Computed values

Crystal & Space group & Case & expt. & Method & Remark & Result \\
\hline
Mn₅F₁₂ & P312 & - & - & r²SCAN+U & the magnetic order is undecided & net magnetic moment μ 0.76 μB/atom \\
Ga2O3 & P21/m & - & Ga2O3 (β, C2/m): smallest direct gap = 4.9 eV (ARPES) & r²SCAN+U & - & computed smallest direct band-gap energy Eg,dir 3.00 eV \\
lithium beryllium silicate & I-4 & - & - & DFT-r2SCAN & - & elastic shear modulus 75.9 GPa; elastic modulus (E) 188 GPa \\
LiCrTcO₄ & Cmc2₁ & - & - & r²SCAN+U & - & maximum local moment m_max 2.40 Bohr magnetons; Js 0.00 T; E(lowest non-FM order) − E(FM) -74 meV per magnetic atom \\
Pb₂ThO₄ & I4/mmm & - & - & r²SCAN+rVV10 & - & mass density 9.60 g/cm3; formation energy with respect to competing phases 35 meV/atom; energy of cohesion 5.93 eV per atom \\
NdCrOS & P4/nmm & - & - & DFT-r2SCAN & 4f moments left out & maximum local moment m_max 3.43 Bohr magnetons; Js 0.00 T; E(lowest non-FM order) − E(FM) -788 meV per magnetic atom \\
CsMnFeTe3 & C2221 & - & - & r²SCAN+rVV10 & - & mass density 5.33 g/cm3; formation energy with respect to competing phases 70 meV/atom; energy of cohesion 3.38 eV per atom \\
ordered CsBa₀.₅Sr₀.₅I₃ & R3 & - & - & DFT-HSE06 & - & computed VBM–CBM gap 4.88 eV \\
FeZrOF5 & Pmc21 & - & - & DFT-PBE & - & maximum local moment m_max 3.21 Bohr magnetons; Js 0.00 T; E(lowest non-FM order) − E(FM) -577 meV per magnetic atom \\
OsSb₂Te & P-1 & - & - & r²SCAN+rVV10 & - & volume per atom 25.3 Å³ per atom \\
thortveitite-type copper(II) pyroarsenate & - & - & - & vdW-DF3-opt2 & - & net magnetic moment μ 0.00 μB/atom \\
NaAlSe₂ & I-42d & - & - & DFT-r2SCAN & - & mass density 3.30 g/cm3; formation energy with respect to competing phases -61 meV/atom; energy of cohesion 3.66 eV per atom \\
RuAsTe & P2₁/c & - & - & DFT-HSE06 & - & computed VBM–CBM gap 1.64 eV \\
LiYZrO4 & Pmc21 & - & - & DFT-r2SCAN & - & net magnetic moment μ 0.00 μB/atom \\
K₂Nb₂O₅S & P4mm & - & - & r²SCAN+rVV10 & - & net magnetic moment μ 0.00 μB/atom \\
ScCrO3 & R3c & - & - & DFT-r2SCAN & - & mass density 4.58 g/cm3; formation energy with respect to competing phases 39 meV/atom; energy of cohesion 6.32 eV per atom \\
KOH·2H₂O & P4mm & temperature: 400 & - & PET-MAD & - & average coefficient of linear thermal expansion between 300 K and 400 K from MD simulations using a universal machine-learning potential 104.6 10⁻⁶/K; largest minus smallest linear CTE along the crystallographic axes (300 to 400 K, molecular dynamics with a foundation potential) 215.9 10⁻⁶/K \\
calcium dibromide & C2/c & - & CaBr2 (Pnnm): density = 3.35 g/cm³ (298 K), cohesive energy = 259.9 kcal/mol & r²SCAN+rVV10 & - & mass density 3.32 g/cm3; formation energy with respect to competing phases 20 meV/atom; energy of cohesion 4.00 eV per atom \\
Co₃Si & P6₃/mmc & double counting: fixed, kelvin: 600 & Co3Si (phase not stated): band gap = 0 eV (metallic, no gap) & PBEsol+DMFT at 600 K with a fixed double counting, paramagnetic & - & computed paramagnetic-phase band gap from dynamical mean-field theory 0.0 eV; m*/m_band (DMFT) 1.7; Sommerfeld coefficient γ per formula unit from DMFT 22.9 mJ/(mol K²); DMFT long-time local moment along one axis in the paramagnetic state, maximum over sites 0.4 Bohr magnetons; largest equal-time local moment ⟨m_z²⟩^(1/2) from dynamical mean-field theory (DMFT) 1.47 Bohr magnetons \\
RbGaCrF4 & Cm & - & - & r²SCAN+U & - & computed smallest direct band-gap energy Eg,dir 2.55 eV \\
SrBiO₂I & P2₁/m & - & - & DD-r²SCANH with spin-orbit coupling & - & minimum direct energy gap less the fundamental gap with the dielectric-dependent hybrid DD-r²SCANH 0.47 eV \\
Ho2CuGe4O12 & P-1 & - & - & DFT-r2SCAN & 4f moments left out; the magnetic order is undecided & maximum local moment m_max 0.71 Bohr magnetons; Js 0.05 T; E(lowest non-FM order) − E(FM) 0.0 meV per magnetic atom \\
VNBr₂ & C2/m & - & - & r²SCAN+rVV10 & - & volume per atom 22.7 Å³ per atom \\
Sr₃IrN & Pnma & - & - & DFT-r2SCAN & - & volume per atom 25.0 Å³ per atom \\